| formula | system | theory | remark | result |
|---|---|---|---|---|
| amorphous In-Ga-Zn oxide (In:Ga:Zn = 2:3:1) | O atom (bonded to 1 In, 2 Ga and 1 Zn; 2.37 Å from the defect) at an O vacancy with one H 2.9 Å away (charge -1; as H on metal; the missing O was bonded to 2 In and 2 Ga; the metals nearest to the vacant site are Zn at 0.9 Å, In at 2.2 Å, In at 2.4 Å, Ga at 2.6 Å and Zn at 3.4 Å) | r²SCAN | such values missed their lab check; a learned potential made the glass; metals trap two of the electrons, and in HSE06 such forms are almost never as stable as charge +1 | C_Q (e²qQ/h) of ¹⁷O -3.98 MHz; electric field gradient asymmetry parameter 0.54 |
| amorphous Ga-Zn-O with Ga:Zn = 5:1 | O atom (bonded to 3 Ga; 3.11 Å from the defect) at interstitial H (charge +1; as a hydroxyl; nearest metals Ga at 2.4 Å, Ga at 2.5 Å, Ga at 2.9 Å, Ga at 3.0 Å and Ga at 3.0 Å) | r²SCAN | such values missed their lab check; a learned potential made the glass | C_Q (e²qQ/h) of ¹⁷O 4.76 MHz; electric field gradient asymmetry parameter 0.80 |
| amorphous In-Ga-O with In:Ga = 2:1 | O atom (bonded to 1 In and 2 Ga; 3.30 Å from the defect) at interstitial H (charge +1; as a hydroxyl; nearest metals In at 2.5 Å, In at 2.7 Å, In at 2.7 Å, In at 2.8 Å and In at 2.9 Å) | LAK on r2SCAN geometries | such values missed their lab check; a learned potential made the glass | C_Q (e²qQ/h) of ¹⁷O 4.93 MHz |
| amorphous In-Ga-O with In:Ga = 1:1 | O atom (bonded to 2 In and 1 Ga; 3.08 Å from the defect) at an O vacancy holding one H (charge -1; as H on metal; the missing O was bonded to 1 In and 2 Ga; nearest metals Ga at 1.6 Å, Ga at 1.6 Å, In at 2.3 Å, In at 3.4 Å and Ga at 3.6 Å) | HSE06 on r2SCAN geometries | such values missed their lab check; a learned potential made the glass; metals trap two of the electrons, and in HSE06 such forms are almost never as stable as charge +1 | C_Q (e²qQ/h) of ¹⁷O 5.38 MHz |
| amorphous In-Ga-Zn oxide (In:Ga:Zn = 10:1:1) | O atom (bonded to 3 In; to 4 In without the defect; 3.04 Å from the defect) at an O vacancy holding one H (charge +1; as H on metal; the missing O was bonded to 3 In and 1 Ga; nearest metals Ga at 1.9 Å, In at 2.3 Å, In at 2.5 Å, In at 2.8 Å and In at 3.5 Å) | LAK on r2SCAN geometries | such values missed their lab check; a learned potential made the glass | C_Q (e²qQ/h) of ¹⁷O 3.16 MHz |
| amorphous oxide with a metal composition of In:Ga:Zn = 1:4:1 | O atom (bonded to 1 In and 3 Ga; 2.93 Å from the defect) at an O vacancy holding one H (charge +1; as H on metal; the missing O was bonded to 1 In and 2 Ga; nearest metals Ga at 2.1 Å, In at 2.5 Å, Ga at 2.6 Å, Ga at 3.2 Å and Ga at 3.4 Å) | LAK on r2SCAN geometries | such values missed their lab check; a learned potential made the glass | C_Q (e²qQ/h) of ¹⁷O 3.07 MHz |
| amorphous oxide with a metal composition of In:Ga:Zn = 3:1:2 | O atom (bonded to 4 In; 2.78 Å from the defect) at an O vacancy holding two H (charge +2; as one H on metal and a hydroxyl; the missing O was bonded to 4 In; nearest metals In at 2.1 Å, In at 2.3 Å, In at 2.3 Å, In at 2.6 Å and Ga at 3.5 Å) | LAK on r2SCAN geometries | such values missed their lab check; a learned potential made the glass | C_Q (e²qQ/h) of ¹⁷O 1.07 MHz |
| amorphous In-Ga-O with In:Ga = 3:1 | O atom (bonded to 2 In and 2 Ga; 3.38 Å from the defect) at an O vacancy (charge +2; the missing O was bonded to 2 In and 1 Ga; nearest metals In at 2.3 Å, Ga at 2.3 Å, In at 2.4 Å, Ga at 3.2 Å and In at 3.4 Å) | r²SCAN | such values missed their lab check; a learned potential made the glass; includes a lasting rearrangement of the glass | C_Q (e²qQ/h) of ¹⁷O 2.00 MHz; electric field gradient asymmetry parameter 0.68 |
| amorphous Ga-Zn oxide (Ga:Zn = 2:1) | O atom (bonded to 1 Ga and 3 Zn; 3.39 Å from the defect) at an O vacancy (charge 0; the missing O was bonded to 3 Ga; nearest metals Ga at 1.4 Å, Ga at 2.2 Å, Ga at 2.8 Å, Zn at 3.3 Å and Ga at 3.3 Å) | r²SCAN | such values missed their lab check; a learned potential made the glass | C_Q (e²qQ/h) of ¹⁷O -2.23 MHz; electric field gradient asymmetry parameter 0.80 |
| amorphous In-Ga-Zn oxide (In:Ga:Zn = 3:1:1) | O atom (bonded to 3 In and 1 Zn; 3.27 Å from the defect) at interstitial H (charge -1; as a hydroxyl; nearest metals In at 2.6 Å, Zn at 2.8 Å, In at 2.8 Å, In at 2.9 Å and In at 3.0 Å) | LAK on r2SCAN geometries | such values missed their lab check; a learned potential made the glass; it may ionize in a larger cell; metals trap two of the electrons, and in HSE06 such forms are almost never as stable as charge +1; includes a lasting rearrangement of the glass | C_Q (e²qQ/h) of ¹⁷O -2.10 MHz |
| amorphous oxide with a metal composition of In:Ga:Zn = 1:1:2 | O atom (bonded to 2 Ga and 2 Zn at 1.87 to 2.29 Å), pristine structure from quench run 8 | r2SCAN with semicore states | such values missed their lab check; a learned potential made the glass | C_Q (e²qQ/h) of ¹⁷O 3.84 MHz |
| InGaZnO₄ (amorphous, quench rate = 270 K/ps) | O atom (bonded to 2 In, 1 Ga and 1 Zn; 3.98 Å from the defect) at interstitial H (charge +1; as a hydroxyl; nearest metals Zn at 2.3 Å, Zn at 2.6 Å, In at 2.7 Å, Ga at 2.7 Å and Zn at 2.7 Å) | HSE06 on r2SCAN geometries | such values missed their lab check; a learned potential made the glass | C_Q (e²qQ/h) of ¹⁷O -2.10 MHz |
| amorphous oxide with a metal composition of In:Ga:Zn = 2:1:2 | O atom (bonded to 1 In and 2 Zn at 1.92 to 2.05 Å), pristine structure from quench run 7 | r2SCAN with semicore states | such values missed their lab check; a learned potential made the glass | C_Q (e²qQ/h) of ¹⁷O 5.07 MHz |
| amorphous Ga-Zn-O with Ga:Zn = 1:2 | O atom (bonded to 1 Ga and 2 Zn; 2.74 Å from the defect) at an O vacancy (charge +2; the missing O was bonded to 1 Ga and 2 Zn; nearest metals Zn at 2.4 Å, Ga at 2.4 Å, Zn at 3.0 Å, Zn at 3.2 Å and Zn at 3.5 Å) | r²SCAN | such values missed their lab check; a learned potential made the glass | C_Q (e²qQ/h) of ¹⁷O 5.55 MHz; electric field gradient asymmetry parameter 0.19 |
| amorphous oxide with a metal composition of In:Ga:Zn = 3:2:1 | O atom (bonded to 1 In, 1 Ga and 1 Zn; 3.40 Å from the defect) at interstitial H (charge +1; as a hydroxyl; nearest metals In at 2.3 Å, In at 2.5 Å, In at 2.6 Å, Zn at 2.7 Å and In at 2.8 Å) | HSE06 on r2SCAN geometries | such values missed their lab check; a learned potential made the glass | C_Q (e²qQ/h) of ¹⁷O 5.28 MHz |
| amorphous In-Ga oxide (In:Ga = 1:5) | O atom (bonded to 1 In and 2 Ga; 2.94 Å from the defect) at interstitial H (charge +1; as a hydroxyl; nearest metals Ga at 2.3 Å, Ga at 2.5 Å, In at 2.8 Å, Ga at 2.8 Å and In at 3.3 Å) | HSE06 on r2SCAN geometries | such values missed their lab check; a learned potential made the glass; includes a lasting rearrangement of the glass | C_Q (e²qQ/h) of ¹⁷O 5.59 MHz |
| amorphous oxide with a metal composition of In:Ga:Zn = 1:3:6 | O atom (bonded to 2 In and 2 Zn; 3.35 Å from the defect) at interstitial H (charge -1; as a hydroxyl; nearest metals Zn at 2.3 Å, Zn at 2.3 Å, Zn at 2.6 Å, Zn at 2.7 Å and In at 2.8 Å) | LAK on r2SCAN geometries | such values missed their lab check; a learned potential made the glass; metals trap two of the electrons, and in HSE06 such forms are almost never as stable as charge +1 | C_Q (e²qQ/h) of ¹⁷O -1.71 MHz |
| amorphous In-Ga-O with In:Ga = 1:2 | O atom (bonded to 2 In and 1 Ga; 3.19 Å from the defect) at an O vacancy (charge 0; the missing O was bonded to 3 In and 1 Ga; nearest metals In at 1.7 Å, Ga at 2.1 Å, In at 2.3 Å, In at 2.4 Å and Ga at 3.0 Å) | r²SCAN | such values missed their lab check; a learned potential made the glass | C_Q (e²qQ/h) of ¹⁷O 4.45 MHz; electric field gradient asymmetry parameter 0.34 |
| amorphous oxide with a metal composition of In:Ga:Zn = 2:1:3 | O atom (bonded to 1 In, 1 Ga and 1 Zn at 1.92 to 2.13 Å), pristine structure from quench run 5 | r2SCAN with semicore states | such values missed their lab check; a learned potential made the glass | C_Q (e²qQ/h) of ¹⁷O 4.32 MHz |
| amorphous In-Zn-O with In:Zn = 1:2 | O atom (bonded to 1 In and 3 Zn; 3.37 Å from the defect) at an O vacancy (charge 0; the missing O was bonded to 1 In and 3 Zn; nearest metals Zn at 1.7 Å, In at 2.4 Å, Zn at 2.4 Å, Zn at 2.7 Å and Zn at 3.0 Å) | r²SCAN | such values missed their lab check; a learned potential made the glass | C_Q (e²qQ/h) of ¹⁷O -2.04 MHz; electric field gradient asymmetry parameter 0.75 |
| amorphous In-Zn oxide (In:Zn = 5:1) | O atom (bonded to 4 In; 2.92 Å from the defect) at an O vacancy (charge +2; the missing O was bonded to 3 In; nearest metals In at 2.5 Å, In at 2.6 Å, In at 2.6 Å, In at 3.4 Å and In at 3.4 Å) | HSE06 on r2SCAN geometries | such values missed their lab check; a learned potential made the glass; the sign means little, as η is near 1 | C_Q (e²qQ/h) of ¹⁷O 3.90 MHz |
| amorphous Ga-Zn-O with Ga:Zn = 1:1 | O atom (bonded to 1 Ga and 2 Zn; 3.59 Å from the defect) at an O vacancy with one H 2.8 Å away (charge -1; as H on metal; the missing O was bonded to 2 Ga and 1 Zn; the metals nearest to the vacant site are Ga at 1.5 Å, Zn at 1.9 Å, Ga at 2.1 Å, Zn at 3.3 Å and Ga at 3.4 Å) | r²SCAN | such values missed their lab check; a learned potential made the glass; metals trap two of the electrons | C_Q (e²qQ/h) of ¹⁷O 5.22 MHz; electric field gradient asymmetry parameter 0.54 |
| amorphous In-Ga-Zn oxide (In:Ga:Zn = 2:1:1) | O atom (bonded to 2 In and 2 Zn; 2.09 Å from the defect) at interstitial H (charge -1; as a hydroxyl; nearest metals Ga at 2.2 Å, Zn at 2.3 Å, In at 2.4 Å, In at 3.0 Å and In at 3.0 Å) | HSE06 on r2SCAN geometries | such values missed their lab check; a learned potential made the glass; it may ionize in a larger cell; metals trap two of the electrons, and in HSE06 such forms are almost never as stable as charge +1; the sign means little, as η is near 1 | C_Q (e²qQ/h) of ¹⁷O 2.55 MHz |
| amorphous In-Zn-O with In:Zn = 1:3 | O atom (bonded to 1 In and 3 Zn at 1.91 to 2.17 Å), pristine structure from quench run 7 | r2SCAN with semicore states | such values missed their lab check; a learned potential made the glass | C_Q (e²qQ/h) of ¹⁷O 1.94 MHz |